Relaxed structures from a DFT study of interstitial K in ScAl7N8 (Cm)

They can include metastable forms and reference structures, such as a clean host or a free molecule. Learned potentials proposed many of the starting structures, and made any amorphous part.

A periodic cell (Al56KN64Sc8, charge +1), relaxed in r2SCAN with forces of up to 0.15 eV/Å left:
129
Lattice="-10.0372 -6.3218 -0.0035 10.0372 -6.3218 0.0035 0.0141 -6.3218 10.9645" pbc="T T T"
Al 0.015 -9.47 0.038
N 2.009 -9.488 0.039
N -7.934 -6.355 0.035
Sc 0 -6.291 0.026
N 2.099 -6.328 0.022
N 2.566 -3.144 0.025
Sc 0.011 -0.023 0.023
Al -2.483 -11.021 0.928
Al -7.103 -7.801 0.906
Al 7.244 -7.796 0.883
N -0.948 -1.575 0.949
Al 2.555 -11.091 0.97
N -0.579 -10.989 0.982
N -0.603 -7.976 0.991
Al -2.547 -7.932 0.964
Al 2.575 -7.897 0.96
N -5.285 -7.758 0.959
N 4.537 -7.833 1.002
N -5.583 -4.843 0.998
Al -2.564 -4.833 1.014
Al 2.684 -4.787 0.953
N -0.695 -4.634 1.031
N 4.52 -4.899 1.059
K 0.935 -2.739 1.679
Al 0.026 -7.944 2.746
Al -4.938 -11.094 2.779
Al 0.027 -11.058 2.753
N 1.948 -11.072 2.782
Al 5.034 -11.074 2.779
N -3.057 -11.046 2.755
N -7.405 -7.917 2.774
Al -5.122 -7.871 2.815
N -3.105 -7.888 2.792
N 1.955 -7.924 2.763
Al 5.038 -7.878 2.802
N 7.027 -7.856 2.829
Al 9.029 -7.861 2.799
N -3.118 -4.787 2.784
Al -0.049 -4.816 2.812
N 1.926 -4.736 2.784
N -0.622 -9.498 3.553
N 4.406 -6.33 3.568
N -0.77 -3.201 3.553
N -0.622 -12.622 3.697
Al 2.607 -12.642 3.684
N -5.409 -9.566 3.75
Al -7.283 -9.51 3.739
Al 2.574 -9.49 3.68
N 4.516 -9.464 3.681
Al -2.522 -9.446 3.652
Al -2.477 -6.373 3.688
N -0.543 -6.368 3.697
Al 2.511 -6.33 3.662
N -5.548 -6.232 3.654
Al -2.542 -12.478 3.779
Al 7.391 -9.596 3.75
Sc -10.018 -9.46 5.444
Al 0.043 -12.65 5.523
N -3.003 -12.628 5.545
N 1.972 -12.646 5.506
N -7.962 -9.484 5.492
N -2.981 -9.477 5.538
Sc -0.015 -9.482 5.492
N 2.063 -9.482 5.497
N -2.902 -6.303 5.513
Al 0.045 -6.319 5.539
N 1.997 -6.322 5.519
Sc 4.96 -6.309 5.522
Sc 5.069 -12.631 5.55
Al -4.93 -9.494 5.563
Al 5.009 -9.482 5.558
N 6.956 -9.487 5.56
Al -2.473 -14.209 6.449
Al 2.559 -14.234 6.429
Al -2.451 -11.078 6.447
Al 2.54 -11.052 6.448
Al -2.432 -7.866 6.433
N -0.59 -14.139 6.466
N -0.574 -11.166 6.487
Al 7.608 -11.067 6.456
Al -7.498 -11.042 6.454
N -5.622 -10.957 6.499
N 4.412 -10.972 6.487
N -5.604 -8.006 6.47
N 4.419 -7.984 6.49
Al 2.54 -7.921 6.46
N -0.556 -7.8 6.504
N -0.545 -4.802 6.473
Al -4.942 -14.229 8.225
N -3.042 -14.22 8.247
Al 0.035 -14.204 8.235
N 1.943 -14.208 8.243
Al 5.009 -14.215 8.227
Al -9.999 -11.07 8.247
Al -5.017 -11.058 8.232
N -3.114 -11.076 8.22
Al 0.042 -11.067 8.248
Al 5.087 -11.039 8.216
N 6.991 -11.043 8.236
N -3.121 -7.874 8.216
N -8.093 -11.086 8.268
N 1.936 -11.048 8.267
Al 0.042 -7.881 8.261
N 1.942 -7.902 8.277
N -0.592 -12.631 9.047
N -5.638 -9.474 9.028
Al -2.568 -9.477 8.976
N 4.496 -9.475 8.955
Al 2.502 -15.801 9.134
N -5.528 -12.641 9.146
Al -2.47 -12.64 9.117
Al 2.569 -12.629 9.139
N 4.476 -12.623 9.134
Al 7.532 -12.618 9.117
N -0.645 -9.474 9.1
Al 2.619 -9.479 9.139
N -0.618 -6.316 9.061
Al -2.435 -15.795 9.158
N -0.506 -15.795 9.153
Al -7.443 -12.657 9.157
Al -4.88 -12.612 10.949
N 6.923 -12.566 10.924
Sc -5.033 -9.52 10.943
N -2.899 -9.511 10.92
Al -0.939 -9.47 10.92
Sc 4.954 -9.521 10.944
N -2.942 -15.808 10.957
N -2.977 -12.631 10.95
Al 5.024 -12.621 10.961

A periodic cell (Al28KN32Sc4, charge -1), relaxed in r2SCAN with forces of up to 0.17 eV/Å left:
65
Lattice="-5.0116 6.3218 5.4805 5.0116 6.3218 -5.4805 -5.0257 6.3218 -5.484" pbc="T T T"
Al 0.077 11.008 -8.114
N -0.63 9.436 -7.416
Al -2.504 9.494 -7.361
Al -2.516 15.771 -7.366
Al -2.464 12.633 -7.339
N -0.566 12.61 -7.297
N -3.093 9.624 -5.601
Sc 4.951 6.335 -5.489
Sc -0.051 9.285 -5.459
N 2.101 9.411 -5.491
Sc -5.005 12.62 -5.491
N -2.943 12.635 -5.51
N -2.99 15.743 -5.493
Al -4.902 15.755 -5.458
Al -0.908 6.633 -5.148
Al 2.028 7.698 -4.684
N -5.651 10.935 -4.6
Al -2.412 11.053 -4.609
N -0.534 11.099 -4.554
Al -2.466 14.166 -4.56
N -4.997 8.05 -4.461
N -5.567 14.303 -4.528
Al -3.007 8.072 -4.414
N -5.319 17.214 -4.422
N -1.174 8.16 -4.179
Al -5.071 11.008 -2.887
Al 0.031 4.767 -2.762
N 1.967 4.764 -2.806
N 1.908 7.867 -2.755
N -3.026 11.042 -2.788
Al 0.083 11.016 -2.803
Al -0.049 7.91 -2.723
Al -4.995 14.187 -2.738
N -3.042 14.184 -2.734
N -3.069 4.704 -2.632
Al -5.001 7.903 -2.641
N -3.163 7.894 -2.461
N -5.715 12.615 -2.062
N -0.376 12.635 -2.072
Al -2.205 12.657 -1.965
N -0.522 3.137 -1.892
N -0.606 6.312 -1.932
N -5.655 9.498 -1.923
Al -7.554 12.623 -1.936
Al -2.426 3.117 -1.814
Al -2.495 6.303 -1.786
Al -2.392 9.451 -1.805
N -0.485 9.515 -1.761
K -4.125 11.592 -0.628
Al 0.04 3.189 -0.07
Al -4.959 6.274 0.014
N -2.168 12.594 -0.029
N -7.856 12.658 -0.017
N -3.02 6.291 0.054
Sc -5.112 9.455 0.058
N -2.91 9.507 0.053
Al -2.487 4.657 0.904
Al -2.423 7.905 0.924
N -5.604 7.762 0.954
Al -7.651 11.015 0.992
Al -2.148 10.982 1.002
N -5.791 11.164 1.06
N -3.065 4.678 2.706
Al -4.91 7.909 2.678
N -3.056 7.931 2.701

A periodic cell (Al56KN64Sc8, charge -1), relaxed in r2SCAN:
129
Lattice="-10.0372 -6.3218 -0.0035 10.0372 -6.3218 0.0035 0.0141 -6.3218 10.9645" pbc="T T T"
Al -0.023 -9.475 0.037
N 1.97 -9.498 0.019
N -7.864 -6.368 0.009
Sc -0.046 -6.277 0.041
Al -1.009 -3.106 0.003
Sc 0.059 -12.691 0.152
Al -7.031 -7.835 0.835
Al -2.499 -11.04 0.931
Al 2.516 -7.904 0.944
N -5.204 -7.78 0.884
Al 2.694 -4.812 0.926
Al 2.563 -11.091 0.959
N -0.613 -10.973 0.987
N -0.642 -7.97 0.982
Al -2.604 -7.935 0.953
N 4.429 -7.833 0.985
Al 7.287 -7.77 1.006
N 4.518 -4.921 1.047
N -5.568 -4.832 0.977
Al -2.596 -4.814 1.023
N -0.729 -4.62 1.042
N -0.957 -1.579 1.014
K 0.995 -2.796 1.532
N -3.09 -11.068 2.74
N -7.187 -8.062 2.67
Al -0.017 -7.925 2.738
Al 0.018 -11.076 2.759
Al 5.004 -11.065 2.785
N 1.945 -11.041 2.751
Al -5.168 -7.906 2.783
N -3.125 -7.887 2.795
N 1.906 -7.92 2.751
Al 4.952 -7.888 2.786
N 6.843 -7.847 2.834
Al -0.075 -4.751 2.821
N 1.908 -4.75 2.754
Al 5.087 -4.806 2.774
N -3.129 -4.742 2.8
Al -0.298 -13.877 2.864
Al 2.437 -12.767 3.536
N -0.641 -9.47 3.541
N -0.704 -3.088 3.528
Al -2.543 -9.472 3.637
Al 2.461 -6.335 3.643
N 4.335 -6.335 3.557
N -5.624 -6.245 3.598
Al -7.261 -9.57 3.713
Al 2.533 -9.498 3.667
N 4.446 -9.469 3.678
Al 7.463 -9.459 3.668
Al -2.503 -6.348 3.679
N -0.566 -6.331 3.695
Al -2.62 -12.563 3.753
N -5.38 -9.628 3.777
N -0.804 -12.416 3.873
Sc 0.007 -15.749 5.433
N 1.949 -12.663 5.476
Sc 5.016 -12.646 5.482
N -7.963 -9.492 5.467
N -2.981 -9.479 5.543
Sc -0.071 -9.486 5.488
N 2.012 -9.489 5.486
Al 5.017 -9.483 5.517
N 6.97 -9.477 5.519
N -2.94 -6.305 5.504
Al 0.021 -6.313 5.539
N 1.973 -6.325 5.51
Sc 4.904 -6.309 5.505
N -3.083 -12.64 5.564
Al 0.011 -12.614 5.561
Al -4.929 -9.509 5.569
Al -2.494 -14.204 6.433
Al 2.548 -14.237 6.403
Al -2.473 -11.095 6.436
Al 2.526 -11.067 6.4
Al 7.596 -11.062 6.427
Al -7.517 -11.041 6.443
N 4.407 -10.98 6.449
Al -2.456 -7.859 6.433
Al 2.512 -7.936 6.439
N -0.613 -14.12 6.482
N -0.599 -11.143 6.543
N -5.642 -10.957 6.508
N -5.611 -8.011 6.462
N 4.393 -8.001 6.466
N -0.576 -7.793 6.515
N -0.555 -4.795 6.472
Al -4.942 -14.23 8.191
N -3.046 -14.221 8.242
Al 0.022 -14.205 8.236
N 1.932 -14.214 8.226
Al 4.999 -14.214 8.218
Al -5.023 -11.053 8.227
N -3.122 -11.066 8.224
N 1.934 -11.054 8.236
Al 5.092 -11.061 8.177
N 6.997 -11.063 8.225
N -3.129 -7.875 8.222
Al -10.014 -11.086 8.258
N -8.104 -11.087 8.254
Al 0.036 -11.048 8.275
Al 0.033 -7.873 8.282
N 1.94 -7.908 8.26
N 4.518 -9.487 8.901
N -5.651 -9.472 9.028
Al -2.573 -9.473 8.995
Al -2.44 -15.805 9.143
N -0.518 -15.797 9.143
Al 2.486 -15.805 9.126
Al -7.444 -12.658 9.137
N -5.525 -12.644 9.113
Al -2.473 -12.635 9.107
N -0.595 -12.629 9.051
Al 2.55 -12.632 9.123
N 4.461 -12.624 9.125
Al 7.552 -12.632 9.146
N -0.649 -9.464 9.142
Al 2.645 -9.492 9.085
N -0.598 -6.321 9.112
N -2.938 -15.828 10.938
Al -4.876 -12.598 10.916
N -2.971 -12.612 10.937
N 6.904 -12.596 10.938
Sc 4.967 -9.561 10.899
N -2.924 -9.493 10.936
N 2.661 -9.502 10.92
Sc 5.001 -15.813 10.952
N 2.069 -12.65 10.961
Al 5.014 -12.651 10.96

A periodic cell (Al56KN64Sc8, charge -3), relaxed in r2SCAN with forces of up to 0.14 eV/Å left:
129
Lattice="-10.0372 -6.3218 -0.0035 10.0372 -6.3218 0.0035 0.0141 -6.3218 10.9645" pbc="T T T"
N -2.963 -9.49 0.036
N 2.037 -9.522 0.005
Al -4.947 -6.323 0.048
N -2.988 -6.315 0.043
N 2.022 -6.319 0.027
Al 5.049 -6.314 0.035
N -2.963 -3.146 0.023
N 1.992 -3.115 0.004
N 6.991 -6.321 0.065
Sc -0.085 -6.316 0.201
N -0.602 -8.217 0.752
Al -7.457 -7.872 0.947
Al 2.585 -7.903 0.891
Al 2.553 -4.733 0.911
N -0.571 -4.444 0.856
Al 2.582 -11.097 0.951
Al -2.435 -11.043 0.952
N -0.548 -11.024 0.996
Al -2.434 -7.94 0.958
Al 7.594 -7.911 0.96
N -5.577 -7.803 1.004
N 4.458 -7.821 0.964
N -5.584 -4.85 1.008
N 4.437 -4.811 0.962
Al -2.418 -4.688 0.963
N -0.564 -1.609 0.985
Al 0.065 -8.085 2.413
N -0.545 -6.378 2.52
Al 0.075 -4.663 2.607
Al -4.901 -11.031 2.702
N -8.089 -7.905 2.741
N 2.002 -7.941 2.679
Al 5.128 -7.914 2.712
N -3.082 -4.734 2.746
N 2.005 -4.716 2.731
Al 0.027 -11.074 2.768
N 1.939 -11.058 2.757
N -3.01 -11.043 2.763
Al -10.006 -7.915 2.762
Al -4.95 -7.861 2.767
N -3.066 -7.88 2.766
N 7.013 -7.917 2.762
Al -4.96 -4.774 2.766
N 4.608 -6.307 3.413
N -0.581 -9.464 3.54
Al -2.136 -6.279 3.462
Al 2.777 -6.299 3.502
N -0.601 -3.164 3.528
Al 2.514 -12.648 3.649
Al 2.568 -9.486 3.647
N 4.47 -9.479 3.647
N -5.647 -6.318 3.554
Al -2.461 -12.65 3.688
N -0.525 -12.646 3.683
Al -7.437 -9.469 3.656
N -5.511 -9.475 3.651
Al 7.558 -9.517 3.676
Al -2.488 -9.437 3.658
K 0.619 -7.117 4.651
N -7.914 -9.452 5.445
N 2.718 -6.41 5.374
N -2.963 -12.66 5.498
Al 0.024 -12.696 5.531
N 1.993 -12.626 5.507
Sc 4.967 -12.632 5.536
Al -5.031 -9.497 5.525
N -3.053 -9.5 5.514
N 2.016 -9.445 5.493
Al 5 -9.447 5.484
N 6.867 -9.413 5.463
Sc 4.88 -6.32 5.487
Sc -0.001 -3.454 5.494
Sc -0.13 -9.463 5.564
Al -1.174 -5.986 5.843
N -3.129 -6.256 5.952
Al -7.601 -11.135 6.334
Al 2.527 -14.257 6.424
Al -2.434 -14.233 6.418
Al -2.502 -11.12 6.442
Al 2.508 -11.025 6.431
N -0.542 -14.195 6.453
N -0.597 -11.186 6.492
N -5.579 -10.936 6.517
N 4.407 -10.924 6.512
N -5.616 -8.001 6.503
Al 2.699 -7.925 6.451
Al -2.675 -7.958 6.577
N 4.535 -8.046 6.561
N -0.82 -7.79 6.557
Al 7.089 -10.846 6.691
N 8.858 -10.761 6.857
Al 0.016 -14.235 8.236
N 1.931 -14.229 8.244
Al -4.973 -11.043 8.237
Al -0.007 -7.826 8.196
N 1.914 -7.85 8.202
Al 0.017 -4.769 8.165
Al -4.923 -14.253 8.275
N -3.021 -14.254 8.277
Al 4.98 -14.24 8.28
N -8.087 -11.096 8.25
N -3.053 -11.058 8.277
Al 0.012 -11.094 8.268
N 1.923 -11.062 8.251
Al 4.876 -11.039 8.334
N -3.172 -7.951 8.386
N 6.715 -11.003 8.519
N -5.654 -9.502 9.049
N -0.679 -6.304 9.025
Al 2.516 -15.837 9.1
N -0.578 -12.654 9.092
Al -7.424 -12.63 9.124
N -0.511 -9.435 9.105
Al 2.463 -9.435 9.117
N 4.311 -9.428 9.064
Al -2.385 -15.824 9.187
N -0.473 -15.844 9.151
Al -2.45 -12.654 9.153
Al 2.491 -12.663 9.166
N 4.394 -12.663 9.189
N -5.5 -12.648 9.166
Al 7.466 -12.625 9.164
Al -2.431 -9.488 9.185
Al 0.121 -15.932 10.895
Sc -4.995 -15.789 10.947
Al 0.075 -9.373 10.921
Sc 0.039 -6.319 10.925
N -7.927 -12.647 10.953
Sc -5.005 -9.505 10.96

A periodic cell (Al56KN64Sc8, charge -2, atomic moments summing to 0.4 μB), relaxed in r2SCAN:
129
Lattice="-10.0372 -6.3218 -0.0035 10.0372 -6.3218 0.0035 0.0141 -6.3218 10.9645" pbc="T T T"
N -2.974 -9.495 0.008
N 2.03 -9.508 0.007
Al -4.959 -6.319 0.041
N -3.004 -6.312 0.041
N 2.013 -6.319 0.017
Al 5.042 -6.312 0.03
N 6.989 -6.316 0.045
N -2.955 -3.142 0.001
N 1.984 -3.127 0.006
Sc -0.084 -6.315 0.139
N -0.621 -8.162 0.795
Al 2.571 -11.088 0.947
Al -2.443 -11.04 0.942
Al -7.471 -7.877 0.945
Al 2.575 -7.895 0.9
Al 7.59 -7.907 0.949
Al 2.528 -4.739 0.925
N -0.571 -4.502 0.908
N -0.557 -11 1.004
Al -2.467 -7.935 0.954
N -5.592 -7.804 0.989
N 4.45 -7.815 0.962
N -5.594 -4.841 0.992
N 4.418 -4.817 0.968
Al -2.431 -4.693 0.965
N -0.57 -1.626 0.984
Al 0.001 -8.04 2.465
Al -4.913 -11.038 2.7
N -3.023 -11.048 2.75
N -8.09 -7.909 2.745
N 1.976 -7.922 2.682
Al 5.118 -7.905 2.708
N 7.002 -7.905 2.747
Al 0.011 -4.712 2.704
N 1.966 -4.735 2.748
Al 0.025 -11.062 2.772
N 1.937 -11.054 2.755
Al -10.007 -7.91 2.756
Al -4.992 -7.884 2.751
N -3.113 -7.896 2.771
N -0.69 -6.398 2.814
Al -4.996 -4.749 2.75
N -3.119 -4.708 2.75
N 4.597 -6.307 3.428
N -5.656 -6.317 3.539
Al 2.768 -6.284 3.519
N -0.61 -3.135 3.527
Al 2.502 -12.646 3.648
Al -2.501 -9.457 3.644
N -0.595 -9.465 3.56
Al 2.564 -9.48 3.64
N 4.462 -9.466 3.646
Al -2.361 -6.267 3.556
Al -2.459 -12.647 3.676
N -0.526 -12.638 3.677
Al -7.457 -9.485 3.657
N -5.532 -9.486 3.651
Al 7.56 -9.49 3.661
K 0.689 -7.226 4.684
N 2.714 -6.378 5.413
Al 0.022 -12.696 5.523
N -2.962 -12.649 5.488
N 1.985 -12.637 5.498
N -7.912 -9.474 5.463
Al -5.008 -9.481 5.513
N -3.031 -9.489 5.501
N 2.037 -9.452 5.5
Al 5.019 -9.455 5.478
N 6.894 -9.41 5.454
Sc -4.999 -6.316 5.466
Sc 4.897 -6.315 5.489
Sc 0.001 -3.416 5.49
Sc -0.107 -9.489 5.573
N -2.901 -6.258 5.56
Al -0.881 -5.893 5.947
Al -2.435 -14.217 6.415
Al 2.538 -14.249 6.414
Al -7.507 -11.103 6.375
Al -2.501 -11.112 6.439
Al 2.535 -11.046 6.412
N -0.55 -14.185 6.456
N -0.597 -11.192 6.493
N 4.445 -10.966 6.474
N -5.543 -10.916 6.515
N 4.553 -8.053 6.55
N -5.589 -7.966 6.469
Al -2.6 -7.925 6.496
Al 2.72 -7.927 6.47
Al 7.184 -10.865 6.598
N -0.761 -7.762 6.554
N 8.919 -10.725 6.951
Al 0.023 -14.225 8.231
N 1.943 -14.22 8.234
N 1.939 -11.064 8.234
Al -4.955 -11.034 8.24
N 1.934 -7.855 8.215
Al 0.019 -7.828 8.222
Al 0.042 -17.363 8.278
Al -4.915 -14.255 8.27
N -3.018 -14.25 8.27
Al 4.999 -14.226 8.255
N -8.075 -11.081 8.25
Al 0.024 -11.088 8.259
N -3.044 -11.05 8.273
Al 4.899 -11.047 8.304
N -3.144 -7.908 8.301
N 6.741 -11.043 8.419
N -5.638 -9.482 9.036
N 4.329 -9.445 9.049
Al 2.528 -15.814 9.107
Al -7.42 -12.629 9.13
N -0.578 -12.644 9.083
N -0.504 -9.44 9.113
Al 2.474 -9.449 9.121
N -0.652 -6.3 9.051
Al -2.386 -15.835 9.152
N -0.467 -15.798 9.201
Al 2.508 -12.655 9.16
N 4.408 -12.66 9.177
N -5.498 -12.644 9.156
Al -2.458 -12.65 9.151
Al 7.487 -12.621 9.154
Al -2.426 -9.467 9.155
Al 0.11 -15.89 10.939
Sc 5.027 -9.477 10.949
Sc -10.001 -12.637 10.954
N -7.931 -12.644 10.953
Sc -5.002 -9.493 10.955
Al 0.059 -9.408 10.951

A periodic cell (Al56KN64Sc8, atomic moments summing to 0.5 μB), relaxed in r2SCAN:
129
Lattice="-10.0372 -6.3218 -0.0035 10.0372 -6.3218 0.0035 0.0141 -6.3218 10.9645" pbc="T T T"
Al 0.012 -9.474 0.035
N 2.001 -9.483 0.035
N -7.889 -6.333 0.009
Al -4.965 -6.307 -0.002
Sc -0.012 -6.28 0.043
N 2.092 -6.299 0.026
Al 5.066 -6.331 0.001
Al -1.122 -3.167 0
Sc 0.016 -12.672 0.156
Al -2.5 -11.018 0.943
Al -2.493 -7.937 0.947
Al 2.559 -11.085 0.972
N -0.624 -10.929 0.982
N -0.583 -7.968 0.994
Al 2.545 -7.888 0.965
Al -7.204 -7.784 0.965
N 4.451 -7.812 1.003
Al 7.329 -7.779 1.034
N -5.384 -7.739 1.047
Al -2.684 -4.871 1.04
N 4.628 -4.905 1.049
N -5.567 -4.826 1.008
Al 2.814 -4.836 0.955
N -0.906 -1.653 1.025
N -0.839 -4.711 1.054
K 0.906 -3.128 1.158
Al -0.021 -14.026 2.742
Al 0.053 -11.115 2.72
N 1.921 -4.745 2.733
Al -4.926 -11.094 2.799
N -3.043 -11.077 2.794
Al 4.997 -11.077 2.808
N 1.977 -11.043 2.784
N -8.038 -7.916 2.757
Al -4.919 -7.881 2.805
N -3.025 -7.894 2.798
Al 0.026 -7.946 2.759
N 1.938 -7.913 2.772
Al 4.981 -7.875 2.801
N 6.868 -7.859 2.842
N -3.14 -4.765 2.843
Al -0.073 -4.781 2.828
N -0.622 -3.109 3.512
N -0.584 -9.512 3.555
N -5.642 -6.332 3.584
N 4.357 -6.304 3.572
Al -2.464 -12.622 3.725
Al 2.516 -12.646 3.67
Al -7.429 -9.486 3.682
N -5.513 -9.492 3.678
Al -2.459 -9.494 3.662
Al 2.559 -9.48 3.692
N 4.468 -9.475 3.697
Al 7.518 -9.458 3.659
N -0.531 -6.355 3.718
Al -2.444 -6.34 3.708
Al 2.484 -6.318 3.664
N -0.579 -12.592 3.796
N -2.981 -12.643 5.525
N 1.981 -12.636 5.527
Sc 5.023 -12.649 5.507
N -7.983 -9.482 5.486
Al -4.977 -9.486 5.524
N -3.016 -9.483 5.518
Sc -0.008 -9.495 5.503
N 2.059 -9.483 5.513
Al 5.057 -9.479 5.53
N 7.022 -9.48 5.518
Sc 10.022 -9.463 5.473
N -2.94 -6.32 5.511
N 1.981 -6.329 5.522
Sc 4.99 -6.316 5.499
Al 0.037 -12.623 5.581
Al 0.042 -6.336 5.564
Al -2.449 -14.204 6.44
Al 2.54 -14.237 6.438
Al -2.466 -11.089 6.433
Al 7.604 -11.074 6.442
Al -7.507 -11.045 6.437
Al -2.452 -7.879 6.433
N -0.568 -14.126 6.501
N -0.588 -11.144 6.536
N -5.628 -10.961 6.469
Al 2.558 -11.044 6.452
N 4.441 -10.978 6.468
N -5.618 -8.002 6.468
N 4.433 -7.99 6.469
Al 2.55 -7.924 6.455
N -0.574 -7.822 6.519
N -0.553 -4.825 6.483
Al -4.922 -14.231 8.2
N -3.029 -14.225 8.237
Al 5.01 -14.223 8.224
Al -5.03 -11.067 8.217
N -3.129 -11.085 8.214
Al 5.12 -11.059 8.206
N 7.014 -11.067 8.24
N -3.124 -7.882 8.218
Al 0.034 -14.204 8.259
N 1.946 -14.2 8.26
Al -10.002 -11.096 8.263
N -8.089 -11.085 8.253
Al 0.035 -11.057 8.286
N 1.947 -11.043 8.274
Al 0.036 -7.891 8.294
N 1.951 -7.92 8.273
N 4.551 -9.485 8.924
N -5.644 -9.483 9.017
Al -2.603 -9.487 8.981
Al 2.497 -15.807 9.132
Al -7.452 -12.662 9.148
N -5.531 -12.658 9.132
Al -2.49 -12.647 9.125
N -0.605 -12.632 9.072
N 4.489 -12.63 9.139
Al 7.574 -12.642 9.141
Al 2.685 -9.479 9.115
N -0.59 -6.334 9.086
Al -2.432 -15.805 9.155
N -0.504 -15.8 9.155
Al 2.579 -12.622 9.151
N -0.665 -9.487 9.162
N -2.974 -9.509 10.94
Sc 4.958 -9.483 10.946
N -2.941 -15.794 10.959
Sc 4.965 -15.807 10.959
N -3.047 -12.676 10.952
N 6.968 -12.607 10.954
N 2.785 -9.477 10.962

A periodic cell (Al56KN64Sc8, charge +1), relaxed in r2SCAN:
129
Lattice="-10.0372 -6.3218 -0.0035 10.0372 -6.3218 0.0035 0.0141 -6.3218 10.9645" pbc="T T T"
Sc -5.02 -9.483 0.004
N -2.957 -9.479 0.013
Al 0.029 -9.481 0.047
N 1.989 -9.478 0.039
Sc 5.006 -9.477 0.004
N -7.979 -6.305 0.004
Al -4.982 -6.303 0.017
N -3.048 -6.322 0.027
Sc -0.001 -6.315 0.011
N 2.076 -6.321 0.015
Al 5.051 -6.315 0.045
N 6.991 -6.315 0.031
Sc 10.021 -6.318 0.006
Al 0.012 -3.159 0.037
N 1.973 -3.16 0.033
Al 2.574 -11.074 0.95
Al -2.47 -11.047 0.949
Al -7.517 -7.873 0.918
Al -2.459 -7.912 0.945
Al 7.551 -7.915 0.947
N -5.637 -7.793 0.94
Al 2.548 -4.761 0.941
Al -2.489 -4.723 0.943
N -0.587 -10.976 0.992
N -0.579 -7.983 0.991
Al 2.574 -7.881 0.953
N 4.454 -7.803 1.003
N -5.584 -4.833 1.001
N 4.432 -4.828 1.005
N -0.613 -4.645 0.985
N -0.608 -1.671 0.984
Al 0.118 -11.074 2.717
N -8.15 -7.877 2.723
Al -5.057 -7.874 2.657
Al 0.107 -7.899 2.725
Al 10.021 -7.898 2.739
N 1.875 -4.769 2.727
Al -0.019 -4.744 2.735
Al -5.004 -11.063 2.764
N -3.074 -11.052 2.78
N 2.003 -11.065 2.754
N -3.077 -7.935 2.765
N 1.994 -7.896 2.755
Al 5.052 -7.876 2.768
N 6.964 -7.878 2.77
Al -4.986 -4.756 2.765
N -3.076 -4.758 2.77
Al -7.637 -9.489 3.497
N -0.413 -9.492 3.46
N -0.618 -3.159 3.545
Al 2.521 -12.644 3.643
N -5.757 -9.493 3.61
Al -2.233 -9.547 3.569
Al 7.52 -9.475 3.65
N -5.618 -6.345 3.582
Al 2.531 -6.317 3.642
N 4.413 -6.304 3.577
Al -2.434 -12.632 3.672
N -0.519 -12.629 3.662
Al 2.574 -9.476 3.678
N 4.508 -9.479 3.679
Al -2.43 -6.317 3.666
N -0.525 -6.337 3.668
K -4.095 -8.443 4.968
Sc -4.986 -12.582 5.503
N -2.904 -12.62 5.505
Al 0.05 -12.645 5.501
N 1.984 -12.601 5.485
N -7.949 -9.491 5.488
Al -6.091 -9.511 5.54
N -2.257 -9.506 5.512
Sc -0.071 -9.496 5.502
N 2.074 -9.462 5.489
N 7.025 -9.475 5.512
Sc 10.01 -9.485 5.487
Al 5.053 -9.436 5.521
N -2.932 -6.335 5.531
Al 0.071 -6.306 5.497
N 1.984 -6.332 5.48
Sc 4.928 -12.551 5.569
Al -2.45 -14.2 6.44
Al 7.582 -11.067 6.446
Al 2.548 -7.921 6.433
N -0.544 -14.142 6.482
Al 2.362 -14.098 6.536
Al -7.628 -11.186 6.53
N -0.424 -11.232 6.544
Al -2.294 -11.093 6.459
N -5.738 -10.979 6.514
Al 2.508 -10.994 6.451
N 4.411 -10.897 6.508
N -5.83 -7.94 6.535
N 4.451 -7.942 6.469
Al -2.186 -7.844 6.535
N -0.37 -7.737 6.542
N -0.558 -4.824 6.481
Al -4.979 -14.217 8.23
N -3.066 -14.228 8.245
Al -4.981 -11.014 8.225
N -3.072 -11.037 8.216
Al -5.011 -7.919 8.228
N -3.081 -7.918 8.21
Al -0.022 -14.196 8.282
N 1.869 -14.189 8.323
N -8.15 -11.083 8.303
Al 0.085 -11.09 8.285
N 1.983 -11.068 8.286
Al 10.023 -11.082 8.275
Al 5.056 -11.022 8.257
N 6.963 -11.045 8.25
Al 0.119 -7.869 8.295
N 2.007 -7.876 8.281
N -5.66 -9.471 9.029
N 4.421 -9.459 9.046
N -0.647 -6.331 9.049
N -5.519 -12.61 9.143
Al -2.519 -12.628 9.135
N -0.645 -12.629 9.066
Al 7.511 -12.644 9.142
Al -2.424 -9.481 9.133
Al -2.446 -15.797 9.154
N -0.539 -15.804 9.17
Al 2.49 -15.795 9.152
Al -7.429 -12.634 9.172
Al 2.599 -12.632 9.176
N 4.515 -12.637 9.154
N -0.502 -9.474 9.152
Al 2.544 -9.474 9.154
N -2.953 -9.479 10.954
